Calculated properties

The etch step *LaBr2 + HBr(g) → *LaBr2-Br + H (on 1 O), where Br is shared with La (HBr splitting its H-Br bond; once the site has reacted with 2 HBr) on bare hexagonal La2O3(0001) (1.20 nm² cell) was studied in HSE06-D3(BJ)//r2SCAN+rVV10 (remark: not checked against measurements), where its adsorption energy before reaction (negative if bound) equals -0.45 eV and its reaction energy (from the separated reactants to the product) equals -2.44 eV.
Within harmonic transition-state theory on RPBE//rev-vdW-DF2, the reaction Ru(dmpd)2* → Ru(dmpd)* + dmpd* on Ru(10-15) precovered with 5.9 CO per nm² (1.69 nm² cell, dmpd: 2,4-dimethylpentadienyl) (remark: a lower path may have been missed; DFT didn't follow the whole path; may be too fast, as any rise to the separated fragments isn't counted; the reactant is unbound in this method, so this means little) is found to have a log10 of the forward rate constant in s⁻¹ (200 °C) of 13.0, a log10 of the forward rate constant in s⁻¹ (300 °C) of 13.1 and a log10 of the forward rate constant in s⁻¹ (400 °C) of 13.1.
Within r2SCAN+rVV10, an isolated slab with 8 metal-atom layers built from bulk P42/nmc Hf₀.₅Zr₀.₅O₂ in the (112) orientation (hkl relative to a 3.6 Å × 3.6 Å × 5.2 Å cell, alternating Hf and Zr cation planes, each surface covered with 1 NH₃ per 37 Å² cell) (remark: not checked against measurements; it may have no barrier to the lower form; sensitive to the arrangement of H; only metastable; the k-mesh can miss a band edge) is found to have an electron affinity (from the bulk band edge, face with the higher vacuum level) of 2.57 eV and an electron affinity (from the bulk band edge, face with the lower vacuum level) of 2.44 eV.
A Zn atom (with a share of the trapped electrons; neighbours O at 1.97, 2.07 and 2.14 Å; nearest metal In at 2.60 Å; 1.72 Å from the defect) at an O vacancy (charge 0; the missing O was bonded to 1 In and 2 Zn; nearest metals Zn at 1.7 Å, In at 1.8 Å, Zn at 2.4 Å, In at 3.5 Å and In at 3.5 Å) in amorphous In-Zn oxide (In:Zn = 2:1) was studied in LAK on r2SCAN geometries (remark: such values missed their lab check; a learned potential made the glass; includes a lasting rearrangement of the glass), where its quadrupole coupling C_Q of ⁶⁷Zn equals 23.6 MHz and its field-gradient asymmetry η equals 0.70.
Vacancy-mediated bismuth diffusion in Ta (Im3̄m) (substitutional on the Ta site, paired with V_Ta) was studied in optB86b-vdW on r2SCAN geometries (remark: the same calculation in r2SCAN missed its lab check on differences between solutes), where its activation energy of diffusion with equilibrium vacancies equals 3.61 eV and its activation energy of diffusion at a fixed vacancy concentration equals 0.43 eV.
The point defect Mg_Ta in Ta₂N (P3̄1m) (chemical potentials bounded by the elemental phases or spontaneous vacancy formation, competing compounds not considered) was studied in optB86b-vdW on r2SCAN geometries (remark: not checked against measurements), where its solution energy (Ta-rich, Mg from bulk Mg) equals 1.08 eV and its solution energy (N-rich, Mg from bulk Mg) equals -0.47 eV.
A Co atom (bonded to 7 C, and to Al of the surface) of intact adsorbed CoCp(CO)2 on bare AlN(10-10) (coverage 1.08 per nm²) was studied in HSE06 ΔSCF on r2SCAN+rVV10 geometries (remark: its lab check passed, but had no case like this; its calibration, in a metal, may not carry over; less sure for a transition metal in a compound), where its core-level Co 2p3/2 binding energy (from the vacuum level of the adsorbate-free surface, calibrated to one measured line) equals 785.72 eV.
The reaction Hf-O + HBr → Hf-Br + H-O of one molecule with one Hf-O bond in amorphous HfAl2O5 (at one 2.96 Å bond picked as typical, with the attacked Hf bonded to 6 O, and the leaving O to 3 Al at angles of 74°, 77° and 136° to the bond, in the product) was studied in r2SCAN+rVV10 (remark: a learned potential made the glass; other bonds change too; the molecule falls apart with no barrier; the search may have missed a lower form), where its distance from the attacked Hf to the leaving O equals 3.47 Å, its distance from the attacked Hf to the molecule's Br equals 2.66 Å, its distance from the molecule's Br to the transferred H equals 2.15 Å and its distance from the leaving O to the transferred H equals 1.00 Å.